1. monoclinic KLiAg₆Se₄ in Cm: DFT (PBEsol) (remark: doubtful: the cell and its end members may not have kept one structure) excess enthalpy over a mechanical mixture of C2/m KAg₃Se₂ and C2/m LiAg₃Se₂ 23.89 meV/atom